Computed values

formula	space group	system	functional	remark	result
otherwise H-passivated Si(001)-(2×1) surface	-	band of the Si-Si stretch of SiH3 bonded to Si (mixed with the motion of the slab's own bonds; one mode per cell) at the reacting site after the step SiH3CH3(g) → SiH3* + CH3* (at the two atoms of one dimer (bare Si and bare Si)), 2.4 nm² cell	PBEsol	the product may have lower forms	ν̃_harm 457 cm-1
non-crystalline In-Ga oxide of metal composition In:Ga = 1:1	-	O atom (bonded to 1 In and 2 Ga; 2.30 Å from the defect) at an O vacancy holding one H (charge -1; as H on metal; the missing O was bonded to 2 In and 2 Ga; nearest metals Ga at 1.9 Å, In at 2.1 Å, In at 2.2 Å, Ga at 2.3 Å and Ga at 3.6 Å)	LAK on r²SCAN geometries	such values missed their lab check; a learned potential made the glass; metals trap two of the electrons, and in HSE06 such forms are almost never as stable as charge +1	¹⁷O quadrupolar coupling constant C_Q 4.80 MHz
Mo2C	No. 60	yttrium impurity atoms dissolved, rich limits set by the pure elements or spontaneous vacancies, ignoring other compounds	optB86b-vdW on r²SCAN geometries	the same calculation in r2SCAN missed its lab check	Q (V_Mo mechanism, equilibrium, Mo-rich, from the most stable site) 5.14 eV; Q (V_Mo mechanism, equilibrium, C-rich, from the most stable site) 4.86 eV
reaction Cu(iPr-amd)* → Cu(CH3CH(CH2)NC(CH3)NCH(CH3)CH3)* + H* on Al-terminated θ-CuAl2(001) precovered with 5.5 C2H5 per nm²	-	1.83 nm² cell, iPr-amd: N,N'-diisopropylacetamidinate	r²SCAN+rVV10//rev-vdW-DF2	the same calculation in rev-vdW-DF2 missed its lab check on clean surfaces' barriers; the surface itself rearranges; the layer rearranges into a higher form than its reference, and a lower one may exist; an adsorbed state may be short-lived	activation barrier relative to the adsorbed reactant 1.90 eV
Al(N(CH3)2)3Cl adsorbed on Al/Cu-terminated η2-CuAl(001) (axes b < c < a)	-	-	RPBE//rev-vdW-DF2	the same calculation in rev-vdW-DF2 missed its lab check	formation energy referenced to solid Al and gas-phase CH4, NH3, HCl and H2 3.84 eV
amorphous phase of In-Ga-Zn-O with 5:1:6 cation stoichiometry	-	O atom (neighbours Ga at 1.87 Å (which has 3 O), Zn at 1.92 Å (4 O), Zn at 2.04 Å (5 O), In at 2.43 Å (6 O); 2.78 Å from the defect) at an O vacancy holding one H (charge 0; as H on metal; the missing O was bonded to 1 In, 1 Ga and 1 Zn; nearest metals Zn at 1.7 Å, Ga at 1.8 Å, In at 2.3 Å, Zn at 3.4 Å and Zn at 3.5 Å)	HSE06 on r²SCAN geometries	a learned potential made the glass; it may ionize in a larger cell; this form is never the stable one in HSE06	integrated s spin density within the atom's PAW sphere 0.004 electrons; α minus β p-electron population in the atom's PAW sphere 0.052 electrons
NbC	No. 225	vacancy-mediated migration of gold, on Nb's site, paired with a vacancy of Nb	PBEsol on r²SCAN geometries	the same calculation in r2SCAN missed its lab check; the ideal crystal is unstable in this method; an upper bound	Ea for diffusion at constant cv 2.34 eV
clean InN (10-10) facet	-	neutral Y atom on In's site, 1.61 nm² cell	rev-vdW-DF2//r²SCAN+rVV10	r2SCAN+rVV10 missed its lab check	surface segregation energy from the 6th atomic layer, negative if favorable -0.27 eV; total-energy difference E_2nd layer − E_6th layer -0.08 eV; energy change on moving the atom from the sixth layer to the third layer 0.01 eV; ΔE_seg (L6 → L4), <0 favourable 0.02 eV
dissociation of gaseous Cr(CO)4(PH3) into Cr(CO)3(PH3) and CO	-	-	PBE0-D3(BJ)//ωB97X-D3(BJ)	not checked against measurements	0 K bond dissociation energy 1.84 eV
O vacancy with 2 N in place of 2 O beside it near the interface of amorphous Al2O3 on β-Ga2O3(-201)	-	1.1 Å into the amorphous Al2O3 from interface 1	r2SCAN	one site in one model; a metastable level in HSE06; involves a charge at which two N have bonded as N2 or its anion; the defect moves or rebonds away from this site; includes a wider rearrangement of the stack; the same calculation in HSE06 missed its lab check	(+2/+1) charge transition level above the VBM of β-Ga2O3 2.16 eV
Hf(N(CH3)2)3 adsorbed on Si-terminated HfSi(210) (axes b < c < a)	-	-	RPBE//rev-vdW-DF2	the same calculation in rev-vdW-DF2 missed its lab check	reaction energy to form it from solid hafnium and gaseous CH4, NH3 and H2 4.76 eV
Ge(111), with one H on each top Ge atom	-	gain peak (mostly the antisymmetric deformation of CH3 bonded to N; the higher in wavenumber of 2 such) in the infrared difference spectrum (after less before, reacting groups only, field normal to the surface, 20 cm-1 line width) of the step Ge-H* + Hf(NMe2)4 → Ge-Hf(NMe2)3* + HNMe2, 1.2 nm² cell	r²SCAN+rVV10	the product may have lower forms	ν̃_harm 1509 cm-1
excess Mo atom in non-crystalline ZrSiO4	-	charge +2, mean over cells	r2SCAN	not checked against measurements; a learned potential made the glass	energy barrier to migrate 10 Å from the most stable site 2.50 eV
Y-doped InSb (F-43m, 4.5×10²⁰ cm⁻³, 3.12% of In sites substituted)	-	periodic array of neutral dopants, at the undoped r2SCAN+rVV10 lattice, no spin-orbit coupling	r2SCAN	not checked against measurements	host-band free-carrier count per dopant 0.00
non-crystalline In-Zn oxide of metal composition In:Zn = 5:1	-	O atom (neighbours In at 2.02 Å (which has 5 O), In at 2.09 Å (5 O), In at 2.10 Å (3 O); 2.88 Å from the defect) at an O vacancy (charge 0; the missing O was bonded to 1 In and 2 Zn; nearest metals In at 1.7 Å, Zn at 1.7 Å, Zn at 2.6 Å, In at 3.5 Å and In at 3.6 Å), 1 eV broadening, energy scale calibrated to ZnO's measured peak	LAK with a full core hole on r²SCAN geometries	not checked against measurements; a learned potential made the glass	σ_peak (O K-edge absorption, 1st of 4 peaks) 0.97 Mb; O K-edge XANES peak height (absolute cross section, 2nd of 4 peaks) 0.62 Mb; O K-edge XANES peak cross-section (peak 3 of 4) 0.55 Mb; σ_peak (O K-edge, peak 4 of 4) 0.41 Mb
m-ZrO2	-	substitutional silicon impurity at the zirconium site next to a substitutional calcium impurity at the zirconium site, charge -2, atom: Si with 4 O at 1.62 to 1.70 Å, part of the defect	PBEsol ΔSCF on r²SCAN geometries	such values missed their lab check; the frozen core may make Si's shifts 10 to 20% too large	Si 2p core-level shift with respect to Si_Zr in the 0 charge state -0.62 eV
C	No. 227	beryllium at a substitutional site next to arsenic at a substitutional site, in its lowest form at each charge	HSE06	-	lowest eigenvalue of the elastic dipole tensor in charge state 0 (positive for lattice expansion) 22.4 eV; second-largest principal component of the elastic dipole tensor for charge state 0 (positive if the defect expands the lattice) 44.6 eV; largest principal value of the elastic dipole tensor in charge state 0 (positive for lattice expansion) 44.6 eV
surface-hydroxylated anatase TiO2(001) (4.7 OH_t/nm²)	-	surface O atom (bonded to Ti, and to Zr of the adsorbate; 0.5 Å below the adsorbate-free surface's top heavy atom) beside the adsorbed product of the step O-H* + ZrCl4 → O-ZrCl3* + HCl, coverage 0.78 per nm²	r²SCAN ΔSCF on r²SCAN+rVV10 geometries	its lab check passed, but had no case like this; the real surface's full reconstruction is left out; the product may have lower forms	O 1s binding energy (referenced to the vacuum level of the adsorbate-free surface, calibrated to one measured line) 535.76 eV; ΔEB(O 1s) relative to the substrate line 0.11 eV; initial-state contribution to the O 1s core-level shift relative to the substrate peak -0.23 eV; final-state contribution to the O 1s core-level shift relative to the substrate peak 0.34 eV
Ru	No. 194	ordered alloy formed by replacing 1 out of every 16 Ru atoms with Os, neutral Ru15Os cell of symmetry P-6m2, in tension along [0001], other stresses relaxed	r2SCAN	-	strain energy at 10.4% tensile strain 222.6 meV/atom; strain energy at 10.9% tensile strain 240.0 meV/atom; strain energy at 12.5% tensile strain 296.0 meV/atom; strain energy at 15% tensile strain 381.3 meV/atom
β-Ga2O3	No. 12	vacancy on the oxygen sublattice next to a substitutional sulfur impurity at the oxygen site, charge +1, spin 1/2, on the O site with 3 Ga at a mean 1.91 Å and the O site with 3 Ga at a mean 1.91 Å, about C1 symmetry, nucleus: Ga with 3 O at 1.85 to 1.89 Å, with the most spin	HSE06	this charge is never the stable one	CQ(⁶⁹Ga) 17.0 MHz; η_EFG 0.61; Voronoi spin population of the atom 0.399 electrons; PAW-sphere s spin population of the atom 0.110 electrons; net p-electron spin within the atom's projector augmented-wave sphere 0.099 electrons; Nd↑ − Nd↓ in the atom's PAW sphere 0.007 electrons
the reaction Al(CH3)F* → Al(CH3)* + F* on Pt(111)	-	-	rev-vdW-DF2	this method missed its lab check; a bond is so stretched that an adsorbate may be little more than its pieces	activation barrier relative to the adsorbed reactant 2.01 eV
Pmc21 MgZnO2 doped with 1.3×10^21 cm^-3 Nb on Zn sites (6.25% substitution)	-	ordered alloy, periodic array of neutral dopants, at the undoped r2SCAN lattice, no spin-orbit coupling	r2SCAN	not checked against measurements	electron Fermi energy (EF − Ec) from the unperturbed host band structure at the same carrier concentration 1.096 eV; g(EF) of the undoped host in the rigid-band model at equal electron concentration 2.3e+21 per eV per cm³
CdSe:I (wurtzite, P6₃mc) with I replacing 1.39% of the Se atoms (2.4×10²⁰ cm⁻³)	-	periodic array of neutral dopants, at the undoped r2SCAN+rVV10 lattice, no spin-orbit coupling	TASK on r²SCAN geometries	the same calculation in HSE06 missed its lab check	Burstein–Moss shift of the undoped host at the same electron concentration in the rigid-band approximation 0.776 eV; Drude effective mass of the dopant-free host with as many conduction electrons, modelled with rigid bands 0.275 mₑ; rigid-band unscreened plasma energy of the pristine host at equal electron density 1.11 eV
non-crystalline Ga-Zn oxide of metal composition Ga:Zn = 1:2	-	Zn atom (bonded to 4 O at 1.90 to 2.09 Å), defect-free, quenched sample 3	r2SCAN	such values missed their lab check; a learned potential made the glass	⁶⁷Zn quadrupole coupling C_Q (eQV_zz/h) 18.3 MHz; quadrupolar asymmetry 0.62
acid–base equilibrium [Ga(C2H3N3)2(H2O)4]³⁺ ⇌ H⁺ + [Ga(C2H3N3)2(OH)(H2O)3]²⁺ in aqueous medium	-	ligand, in any protonation state: 1,2,4-triazole	r²SCAN-D4/SMD//B3LYP-D4 with no outer waters and a literature proton hydration energy	the same calculation in ωB97M-V/SMD missed its lab check; the method's mean absolute error on like measurements is 4.0 log units	−log₁₀ Ka (T = 25 °C) -1.9
yttrium at the Σ19 (116)[1-10] symmetric tilt boundary of body-centered cubic Mo	-	one solute atom per 0.61 nm²	r2SCAN	this method missed its lab check	segregation energy at the most stable site, relative to a substitutional site in bulk Mo (negative = favorable segregation) -2.74 eV
a 5-atom Nb cluster on bare TiC(100)	-	lowest heaped or upright form	r²SCAN+rVV10	-	smallest Nb-Nb separation within the cluster 2.48 Å; d_min to surface C 1.96 Å; cluster charge by Bader (QTAIM) partitioning 1.57 e; net spin magnetization of the cluster by Hirshfeld partitioning 0.5 Bohr magnetons; binding energy of the cluster to the surface, relative to the free cluster in the same frozen geometry (positive if bound) 14.68 eV
TiSi2	No. 63	V_Ti–Cl complex, Cl next to 8 Si, including the vacancy's formation, Cl taken from Cl2 gas, removed Ti referred to the pure element	r2SCAN	not checked against measurements	dissolution energy neglecting zero-point vibrations 5.99 eV; solution energy E_sol including zero-point energy 6.01 eV
amorphous In-Zn oxide (In:Zn = 2:1)	-	Zn atom (bonded to 4 O at 1.93 to 2.09 Å), defect-free, quenched sample 8	r2SCAN	such values missed their lab check; a learned potential made the glass	⁶⁷Zn quadrupole coupling C_Q (eQV_zz/h) 35.7 MHz; quadrupolar asymmetry 0.44
the gas-phase abstraction MoCp2Cl2 + CH3 → MoCp2Cl + CH3Cl	-	-	PBE0-D3(BJ)//ωB97X-D3(BJ)	the same calculation in ωB97M-V missed its lab check on transition metals' reaction enthalpies	molar reaction enthalpy ΔrH at T = 298 K -67.6 kJ/mol
gas-phase protolysis Pt(acac)2 + (CH3)2NNH2 → Pt(CH3N(CH3)NH)(acac) + Hacac	-	Hacac: acetylacetone (enol), acac: acetylacetonate	PBE0-D3(BJ)//ωB97X-D3(BJ)	the same calculation in ωB97M-V missed its lab check on activation energies; part of the path wasn't followed, so the barrier may be higher	298 K activation enthalpy for the singlet channel measured from the separated-reactant asymptote 83.6 kJ/mol
amorphous SiO2 with 1.4 free OH per nm²	-	etch step (*O)2SiF2 + HF(g) → (*O)SiF3 + *OH (HF breaking the Si-O back bond; once the site has reacted with 1 HF), at the Si that starts bonded to F at 1.58, F at 1.58, O at 1.59 and O at 1.61 Å, whose 1.59 Å bond breaks, 1.45 nm² cell	RPBE//r²SCAN+rVV10	not checked against measurements; one patch of a glass that a learned potential made; one site of one small amorphous model; the surface is metastable, as it has a lower form	binding energy of the reactant to the surface (negative if bound) 0.05 eV